{"compound": "HfTiNbN3", "space_group": "I4mm", "method": "r²SCAN", "formation energy [eV/atom]": -1.66}
{"compound": "BaSrSe2O6", "space_group": "R-3", "method": "HSE06", "calculated band gap [eV]": 5.72}